{"compound": "LuSe₂", "space_group": "Pmmn", "system": "ε_[100] = +3%, uniaxial", "method": "PBEsol", "lattice parameter a [Å]": 4.080, "lattice parameter b [Å]": 3.915, "c lattice constant [Å]": 8.041, "calculated density [g/cm^3]": 8.609, "mean lateral strain ε_lat [%]": -0.847}
{"compound": "Ca3SiO", "space_group": "Pm-3m", "method": "r2SCAN", "lattice parameter a [Å]": 4.707, "calculated density [g/cm^3]": 2.617, "nearest-neighbor distance averaged over all atoms [Å]": 2.548}
{"compound": "ordered NiGe₁.₅Si₀.₅", "space_group": "Aem2", "system": "external pressure of 1.5 GPa", "method": "r2SCAN", "lattice parameter a [Å]": 5.637, "lattice parameter b [Å]": 10.71, "c lattice constant [Å]": 5.635, "calculated density [g/cm^3]": 7.096, "nearest-neighbor distance averaged over all atoms [Å]": 2.428, "smallest first-neighbour distance of germanium [Å]": 2.431}
{"compound": "PbTi2SnO6", "space_group": "Amm2", "system": "-1% uniaxial strain along [100]", "method": "HSE06", "lattice parameter a [Å]": 3.760, "lattice parameter b [Å]": 7.594, "c lattice constant [Å]": 9.523, "calculated density [g/cm^3]": 6.321, "nearest-neighbor distance averaged over all atoms [Å]": 1.956, "smallest first-neighbour distance of lead [Å]": 2.539}